Simulation summary

Ni$_{3}$BaP$_{2}$ (100) surface (#12), 13.2 Å thick layer
functional: r2SCAN meta-GGA
electron work function: 3.22 eV

Al$_{2}$PdTi$_{3}$, (100) thin film, t$_{film}$ ≈ 10 Å, surface ∥ parent {110}_tet
functional: HSE06 hybrid DFT
electron work function: 4.04 eV

MnB (Cmcm), (100) surface, 5.8 Å film
functional: SOGGA
electron work function: 4.26 eV

Ti$_{5}$Se$_{4}$ (001) surface (#87), 6.9 Å thick layer
functional: HSEsol
electron work function: 3.84 eV

Zn$_{2}$NiPd$_{3}$ (010) surface (#65), 19.0 Å thick layer
functional: HISS
remark: doubtful
electron work function: 4.47 eV

CuAg$_{4}$ (001) surface (#63), 6.0 Å thick layer
functional: r2SCAN meta-GGA
electron work function: 4.25 eV

Sc$_{3}$SiSe$_{2}$ (100) surface (#71), 7.6 Å thick layer
functional: MS-PBEl
electron work function: 3.39 eV

Sb$_{4}$Se$_{3}$Te$_{3}$ (100) surface (#71), 8.5 Å thick layer
functional: HSEsol
remark: doubtful
electron work function: 4.75 eV